When a Ga atom (bonded to 4 O; 3.53 Å from the defect) at an O vacancy (charge 0; the missing O was bonded to 1 In and 2 Ga; nearest metals Ga at 1.5 Å, In at 2.1 Å, Ga at 2.1 Å, In at 3.0 Å and In at 3.5 Å) in amorphous ternary oxide containing indium and gallium in a mole ratio of 2 to 1 is calculated with HSE06 on r2SCAN geometries (remark: such values missed their lab check; a learned potential made the glass; the sign means little, as η is near 1), the NQCC C_Q for Ga-71 is 12.7 MHz.